Computed values

- OH-terminated SiO2(101) (α-cristobalite, single silanols, 4.9 OH nm⁻²), etch step (*O)3SiF + HF(g) → (*O)2SiF2 + *OH (HF breaking the Si-O back bond; biaxially strained by +4%), simulation cell of 1.76 nm²: HSE06-D3(BJ)//r2SCAN+rVV10 (remark: r2SCAN+rVV10 missed its lab check on barriers; a higher saddle may lie on the way) E_act (adsorbed reactants → TS) 1.67 eV, saddle-point energy relative to the separated-reactant asymptote 0.94 eV, reverse barrier 1.17 eV
- Br-terminated Ge(100)-(2×1) (one Br per dimer atom), etch step (*Ge)2GeBr2 + HBr(g) → (*Ge)GeBr3 + *GeH (HBr breaking the Ge-Ge back bond; once the site has reacted with 1 HBr), simulation cell of 1.28 nm²: r2SCAN+rVV10 (remark: this method missed its lab check on barriers; a higher saddle may lie on the way; includes the strain of a crowded layer) E_act (adsorbed reactants → TS) 1.57 eV, saddle-point energy relative to the separated-reactant asymptote 1.33 eV, reverse barrier 1.48 eV, overall energy barrier (largest rise from any state to a later one) 1.57 eV
- a-Si3N4 with 4.3 NH2/nm² and 4.3 NH/nm², etch step (*N)2SiF2 + HCl(g) → (*N)SiClF2 + *NH (HCl breaking the Si-N back bond; once the site has reacted with 1 HF), Si site with initial bond lengths Si-F 1.59, 1.60 Å and Si-N 1.71, 1.73 Å, breaking the 1.71 Å bond, 1.16 nm² cell: rev-vdW-DF2//r2SCAN+rVV10 (remark: r2SCAN+rVV10 missed its lab check on barriers; a higher saddle may lie on the way; a proton is already shared or passed in the adsorbed state; its edge-sharing tetrahedra may be unusually reactive; one patch of a glass that a learned potential made; one site of one small amorphous model; the saddle covers only a later part of the step; the saddle may be that of another motion; the surface is metastable, as it has a lower form) E_act (adsorbed reactants → TS) 1.47 eV
- H-terminated Si(100)-(2×1) with one H per dimer atom, reaction Si-H* + Mn(iPr-amd)2 → Si-Mn(iPr-amd)* + HiPr-amd (ligand exchange on a hydrogen-ended surface; iPr-amd = N,N'-diisopropylacetamidinato), A = 1.18 nm² per surface cell: RPBE//r2SCAN+rVV10 (remark: not checked against measurements; crowded by its periodic images) barrier height referenced to the adsorbed state 0.86 eV, ΔE_TS with reactants at infinite separation as reference 2.68 eV, reverse barrier height with respect to the products in their adsorbed state 0.99 eV